At the MACE-MPA-0 (machine-learned potential) level, a (0 0 1)-oriented surface of Y$_{6}$CoCu$_{5}$ (Immm, No. 71) (t$_{film}$ = 21.6 Å) shows a surface energy of 0.96 J/m².
At the PBEsol level, Pd-site Ga ($\mathrm{Ga_{Pd}}$) in 1T-PdTe$_{2}$ (1 in every 9 substituted) shows a density of states within about 0.4 eV of the Fermi level of 0.456 states/eV per atom.
At the WC level, Au3In5Sb (Imm2) shows a density of states within about 0.2 eV of the Fermi level of 0.329 states/eV per atom.
According to PET-OMat-S (machine-learned potential), NiAuSn$_{4}$ (P4/mmm, No. 123) has a formation energy of -0.13 eV per atom.
According to r2SCAN+rVV10+SOC, a (0 0 1)-oriented surface of TaMoB (Cmcm, No. 63) (t$_{film}$ = 7.9 Å) has a work function of 3.93 eV.
At the r2SCAN+rVV10 level, a (11-20)-oriented surface of FePt$_{2}$Au (R-3m, No. 166) (t$_{film}$ = 8.3 Å) shows a density of states within about 0.2 eV of the Fermi level of 0.599 states/eV per atom, a spin polarisation near the Fermi level of -53.29 % and a largest spin moment on one atom of 3.383 μB.
At the LDA level, a (1 0 0)-oriented surface of NaCd$_{2}$InS$_{4}$ (I-42m, No. 121) (t$_{film}$ = 6.0 Å) shows an electron affinity of 4.13 eV.
At the HSE06 level, the (010) surface of Hf3NbCN2 (Imm2) (9.0 Å film) shows a work function of 3.04 eV.
At the PBEsol level, a (0 0 1)-oriented surface of Fe$_{2}$IrRh$_{6}$ (C2/m, No. 12) (t$_{film}$ = 12.9 Å) shows a mean distance to the nearest neighbour of 2.603 Å, a distance between the film's outermost nuclei of 10.75 Å and a shortest distance between two atoms of 2.572 Å.
According to HSE06, a 2D sheet of CoSeBr (C2/m, No. 12) (1-layer) has a calculated band gap of 2.29 eV.
At the rMS-RPBEl level, Al-site Sn ($\mathrm{Sn_{Al}}$) (site 1 of 2) in Ga$_{3}$Al$_{4}$P$_{7}$ (Imm2, No. 44) (1 in every 8 substituted) (remark: doubtful: it includes the strain energy of another functional's geometry) shows a substitution energy of 2.36 eV.
At the PET-OMat-S (machine-learned potential) level, MoGaO3 (C2/c) (remark: not the ground state) shows a shear modulus (Hill average) of 44.23 GPa, a Young's modulus (Hill average) of 119.7 GPa, a Poisson's ratio (Hill average) of 0.353, a longitudinal speed of sound in a polycrystal of 6.122 km/s, a transverse speed of sound in a polycrystal of 2.915 km/s and an elastic Debye temperature of 408.6 K.